DFT results

[MACE-MPA-0 (machine-learned potential)] SnMnTl₂Se₄ in I4̄2m, #121: volume = 29 Å³ per atom
[PET-OMat-S (machine-learned potential)] CdAs₂ in I4₁22, #98, -4.5% equibiaxial strain in (110), other strain components zero: energy relative to the unstrained cell = 34.85 meV/atom, mean in-plane stress, positive in tension = -5.258 GPa
[MACE-MPA-0 (machine-learned potential)] Lu₄SrBa₂O₉ in R3, #146: bulk modulus = 113 GPa
[DFT-PBEsol] Ta2O5 in Cmmm (remark: doubtful): mean lattice thermal conductivity at 300 K = 12.15 W/(m K), mean lattice thermal conductivity at 300 K with a single isotope of each element = 12.16 W/(m K); vs measured: Ta2O5 (phase not stated): thermal conductivity = 0.12 W/(m K) (cross-plane, 0.5-2.0 um sputtered film on silicon)
[DFT-r2SCAN] TiHfMg₂O₆ in R3, #146, uniaxially strained by +1.5% along [0001] (remark: without LO-TO splitting): highest zone-center phonon = 769 cm⁻¹
[DFT-HSE06] CuCoMn₂Y₂Ge₄ in C222, #21: density of states within about 0.2 eV of the Fermi level = 0.229 states/eV per atom, largest spin moment on one atom = 4.091 μB
[DFT (LDA)] NbCuO₃ in C2/m, #12: theoretical band gap = 1.2 eV; vs measured: band gap = 2.0 eV (approximate value)
[DFT-HSE06] Li2GaAlSe2S2 in C2: theoretical band gap = 3.2 eV
[DFT (LDA)] Cu₂Mg₂AsP in Imma, #74: density of states within about 0.4 eV of the Fermi level = 0.078 states/eV per atom
[DFT-HSE06] ZrSi4C5 in I-4 (remark: doubtful): hole mass (harmonic mean over directions) = 1.245 m_e
[HSE06+D3(BJ)] Mo₂TiS₅Se in P3m1, #156: theoretical band gap = 0.0 eV
[HSE06+D3(BJ)] NaZnCl3 in Cmc21: lowest optical phonon at the zone centre (negative if imaginary) = 30.18 cm⁻¹
[rVV10] InGeCrF₆ in P3, #143, [112̄0] axis strained by +1.5%, remaining dimensions unchanged: mean distance to the nearest neighbour = 2.012 Å
[DFT-PBEsol] LaAuMn2 in R3m (remark: not the ground state): density of states within about 0.2 eV of the Fermi level = 1.440 states/eV per atom, mean Fermi velocity = 1.667 10⁵ m/s, spin polarisation near the Fermi level = -61.19 %, shear modulus (Hill average) = 16.19 GPa, Young's modulus (Hill average) = 39.86 GPa, elastic constant C11 = 74.55 GPa
[DFT-PBEsol] GaIn₃P₂As₂ in P3m1, #156: lowest optical phonon at the zone centre (negative if imaginary) = 39.38 cm⁻¹, mean lattice thermal conductivity at 300 K = 21.50 W/(m K), lattice thermal conductivity across the c axis at 300 K = 22.58 W/(m K), lattice thermal conductivity along the c axis at 300 K = 19.34 W/(m K), mean lattice thermal conductivity at 300 K with a single isotope of each element = 21.61 W/(m K)
[PET-MAD-S 1.6 (machine-learned potential)] cinnabar CdTe in P3121, +1.2% biaxial strain in the (10-10) plane: lowest optical phonon at the zone centre (negative if imaginary) = 27.44 cm⁻¹